1. Al4Sb3As (P-43m), bismuth-on-arsenic substitution (Bi_As), atomically ordered alloy: r²SCAN+rVV10 Bader charge of the Bi atom (defect charge 0) -1.64 e
2. MgZn3Se4 (P-43m), bismuth-on-magnesium substitution (Bi_Mg), atomically ordered alloy: r2SCAN (remark: this charge state isn't settled) Bader charge of the Bi atom (defect charge +2) 1.11 e